{"formula": "Ta2AlC", "sg": "P63/mmc", "case": "interstitial F, under 1 bar of F2, if no compound forms", "xc": "PBEsol on rescaled r2SCAN geometries", "remark": "not checked against measurements; beyond the dilute limit, so only a formal value", "log₁₀ c_eq (dissolved F atoms per host atom, T = 100 °C)": 24.6, "log₁₀ c_eq (dissolved F atoms per host atom, T = 400 °C)": 11.7, "log₁₀ c_eq (dissolved F atoms per host atom, T = 800 °C)": 5.8}
{"formula": "substitutional F at the O site in a-InGaZnO with In:Ga:Zn = 1:1:2", "case": "O site, originally CN = 3 with r(O–Ga) = 1.84, 1.88 Å and r(O–Zn) = 1.97 Å, E_C − E_F = 0, w.r.t. ½F2 and ½O2", "xc": "HISS", "remark": "a learned potential made the glass; not checked against measurements; one site in one model; includes a lasting rearrangement of the glass", "E_form, charge state +1 [eV]": -0.40}